Simulation summary

Task: estimate the r2SCAN+rVV10 result for a sheet of VSnPt2Se8 (space group C2/m) (2 layers).
Answer: valence band maximum below the vacuum level 5.55 eV

Q: What does LDA+U give for AuFeF6 (space group P-1)?
A: The total magnetic moment per atom is 0.62 μ_B/atom.

Q: What does DFT (PBEsol) give for In substituting for Zn in Zr2Cu2Zn (space group P4/mbm) (1-in-6 replacement)?
A: The density of states N(E) averaged over approximately EF ± 0.4 eV is 0.869 states/eV per atom.

Task: estimate the hybrid DFT (HSE06) result for Ge substituting for Sb in Cs2Ba3Cu2Sb2S10 (space group P-1) (1-in-4 replacement) (remark: doubtful: it includes the strain energy of another functional's geometry).
Answer: substitution energy 0.72 eV

Q: What does DFT (PBEsol) give for an YPt2GaSi(100) slab (space group P4/nmm) (8.3-Å-thick slab)?
A: The work function φ is 4.35 eV.

Q: What does LDA+U give for Cr substituting for Nb in Ba3SrNb2O9 (space group P-3m1) (1-in-4 replacement)?
A: The total magnetization of the cell is 1 μB and the maximum atom-resolved spin moment is 1.022 μB.

Task: estimate the hybrid DFT (HSE06) result for a neutral Sn-site vacancy in Sr2InSn (space group Fm-3m) (32-atom supercell).
Answer: density of states N(E) averaged over approximately EF ± 0.4 eV 0.528 states/eV per atom

Task: estimate the MS1 result for a ZrPdIn2(010) slab (space group Cmcm) (10.4-Å-thick slab).
Answer: work function φ 3.84 eV